Calculated properties

1. BeZn2SeTe2 (11-20) surface (P3m1, trigonal), 6.1 Å film: DFT (LDA) electron affinity 3.76 eV
2. K2CdSnS4 (100) surface (I-4, tetragonal), 10.9 Å film: DFT-HSE06 surface energy 0.24 J/m^2
3. Ti4GaGeN2 (11-20) surface (P-6m2, hexagonal), 6.0 Å film: vdW-DF3-opt1 (remark: doubtful: it includes the strain energy of another functional's geometry) surface energy 2.29 J/m^2
4. WNi4 (I4/m, tetragonal), Mo substituting for W (Mo_{W}), 16.7% Mo: optB88-vdW average DOS within approximately ±0.4 eV of the Fermi level 1.010 states/eV per atom
5. Nb6O (C2/m), neutral Nb vacancy (site 1 of 2), 28-atom cell, Nb-rich: DFT-r2SCAN energy of formation 3.29 eV
6. rhombohedral Mn5Al8, Mo substituting for Mn (Mo_{Mn}) (next to 7 Al and 5 Mn), 1 in 10: DFT-r2SCAN (remark: doubtful) average DOS within approximately ±0.4 eV of the Fermi level 0.524 states/eV per atom, spin polarisation of the electronic states near the Fermi level -29.94 %, total spin moment per cell 18.87 Bohr magnetons, largest local spin magnetic moment μ_spin 3.478 Bohr magnetons
7. Nb2VW9 (Immm, orthorhombic): DFT-PBEsol (remark: doubtful: the average over energy may be far from the value at the Fermi level itself, and can even change the other way) average DOS within approximately ±0.4 eV of the Fermi level 0.436 states/eV per atom
8. Ag4Hg2SiGeSe4Te4 (C2): DFT-r2SCAN formation enthalpy -0.20 eV/atom
9. TiTaMnIr (F-43m, cubic): DFT-PBEsol elastic stiffness constant C44 86.98 GPa, ν (Hill average) 0.399, polycrystalline longitudinal sound velocity 4.834 km/s, S-wave velocity of the polycrystalline material 1.984 km/s, Debye characteristic temperature from elastic data 275.0 K, spin polarisation of the electronic states near the Fermi level 15.96 %
10. InSnTe, nanosheet: HSE12 valence band maximum below the vacuum level 5.23 eV
11. Tl2Fe3S4 (C2/m, monoclinic), neutral Fe-on-Tl antisite (Fe_{Tl}), 36-atom cell: DFT-HSE06 total spin moment per cell 51 Bohr magnetons, largest local spin magnetic moment μ_spin 3.608 Bohr magnetons
12. Fr4AuBr3 (Cmmm, orthorhombic), Ag substituting for Au (Ag_{Au}), 1 in 4: RS-DDH calculated width of the largest electronic gap close to E_F 3.794 eV, calculated HOMO-LUMO energy gap ΔE_HL 3.794 eV
13. TaS2, Bi substituting for S in a sheet, 1 in 24: DFT (LDA) (remark: doubtful: it includes the strain energy of another functional's geometry) substitutional energy 2.56 eV
14. PtAu3 (11-20) surface (R-3m, rhombohedral), 7.1 Å film: DFT (LDA) work function 5.34 eV
15. Hf2MnRh (Fm-3m), (110) surface, 4.5 Å film: DFT-r2SCAN net magnetic moment μ 0.54 μB per atom
16. MnIr3 (111) surface (Pm-3m, cubic), 8.7 Å film: PBEsol+DMFT maximum long-time d-shell magnetic moment in the paramagnetic phase 3.627 Bohr magnetons, maximum instantaneous local moment of a d shell 3.790 Bohr magnetons
17. CaPt3Si (I4mm, tetragonal): DFT-HSE06 atomic volume 17.8 Å^3/atom
18. Ba2CuZn (11-20) surface (R3m, rhombohedral), 6.7 Å film: DFT-r2SCAN work function 2.43 eV
19. Ba2VS4 (P21/m): DFT-PBEsol formation enthalpy -1.64 eV/atom
20. Ir5Co (Pm): DFT-PBEsol net magnetic moment μ 0.31 μB per atom
21. Pb2SnSeTe2 (P3m1, trigonal), neutral Se-on-Sn antisite (Se_{Sn}), 24-atom cell, from the pure elements: PET-OMat-S (machine-learned potential) energy of formation 1.68 eV
22. Cd3HgSe4 (Amm2): HSE12 atomic volume 28.9 Å^3/atom
23. Sr2CaSbBr3 (P4/mmm, tetragonal), neutral missing Ca atom (v_{Ca}), 28-atom cell: DD-RSH-CAM (remark: doubtful) total spin moment per cell 2 Bohr magnetons
24. CsLi2BiBr6 (R-3): DFT-HSE06 calculated width of the largest electronic gap close to E_F 4.272 eV, calculated HOMO-LUMO energy gap ΔE_HL 4.272 eV
25. D022 titanium trialuminide (I4/mmm, tetragonal), Pt substituting for Al (Pt_{Al}) (site 2 of 2), 1 in 27: r2SCAN+SOC average DOS within approximately ±0.4 eV of the Fermi level 0.498 states/eV per atom
26. anatase-type SnO2 (I41/amd): DFT (LDA) calculated width of the largest electronic gap close to E_F 1.277 eV, calculated HOMO-LUMO energy gap ΔE_HL 1.277 eV [measured: SnO2 (phase not stated): band gap = 3.5 eV (before swift heavy ion irradiation)]
27. ordered Sn0.4Si0.6 (I-4m2, tetragonal), neutral Sn-on-Si antisite (Sn_{Si}) (site 1 of 3), 30-atom cell, Si-rich: DFT-PBEsol energy of formation -0.36 eV
28. AtBr2Cl (Cmc2_1, orthorhombic): DFT (LDA) atomic volume 30.9 Å^3/atom
29. ScPdGa (001) surface (Pnma, orthorhombic), 15.0 Å film: DFT (LDA) average DOS within approximately ±0.2 eV of the Fermi level 0.773 states/eV per atom
30. FrYO2 (P63/mmc), (11-20) surface, 3.5 Å film: r2SCAN+D3(BJ) calculated smallest direct gap 2.956 eV
31. RuIrCo3 (Imm2, orthorhombic): DFT-PBEsol polycrystalline longitudinal sound velocity 6.198 km/s, S-wave velocity of the polycrystalline material 3.569 km/s, Debye characteristic temperature from elastic data 521.7 K
32. Rb2PdSe2 (Immm, orthorhombic), Cs substituting for Rb (Cs_{Rb}), 1 in 16: r2SCAN+SOC (remark: doubtful: it includes the strain energy of another functional's geometry) substitutional energy 0.02 eV